Calculated properties

Q: What does HISS give for the V_O-2H complex in a-InGaZnO with In:Ga:Zn = 3:1:2 (7 sampled sites that can trap electrons, Fermi level at the conduction band minimum) (remark: a learned potential made the glass; not checked against measurements)?
A: The percentage of sites whose stable charge state is +2 is 100 %.

Task: estimate the r2SCAN meta-GGA result for oxygen vacancy in amorphous In–Ga–Zn–O (In:Ga:Zn = 2:1:1) (32 sampled sites that can trap electrons, Fermi level at the conduction band minimum) (remark: a learned potential made the glass; not checked against measurements).
Answer: percentage of sites whose stable charge state is +2 94 % and percentage of sites whose stable charge state is 0 6 %

Q: What does DD-PBE0 give for a doubly H-occupied O vacancy in amorphous indium zinc oxide (In/Zn = 1/3) (7 sampled sites that can trap electrons, Fermi level at the conduction band minimum) (remark: a learned potential made the glass; not checked against measurements)?
A: The percentage of sites whose stable charge state is +2 is 100 %.

Q: What does r2SCAN meta-GGA give for oxygen vacancy in amorphous In–Ga–Zn–O (In:Ga:Zn = 3:2:1) (32 sampled sites that can trap electrons, Fermi level at the conduction band minimum) (remark: a learned potential made the glass; not checked against measurements)?
A: The percentage of sites whose stable charge state is +2 is 97 % and the percentage of sites whose stable charge state is 0 is 3 %.